Calculations on a Si vacancy with added 4 H near the interface of HfSiO4 on Si(001) (3.1 Å into the Si from interface 1, the upper (001) face of Si against HfSiO4) with r²SCAN (remark: one site in one model; includes a wider rearrangement of the stack; the defect moves or rebonds away from this site; not checked against measurements) yield a binding energy (positive if bound) relative to 4 separate atoms of interstitial H 7.9 Å into the Si (Fermi level at the VBM of Si) of 5.74 eV, a binding energy (positive if bound) relative to 4 separate atoms of interstitial H 7.9 Å into the Si (Fermi level at mid-gap of Si) of 7.26 eV and a binding energy (positive if bound) relative to 4 separate atoms of interstitial H 7.9 Å into the Si (Fermi level at the CBM of Si) of 7.15 eV.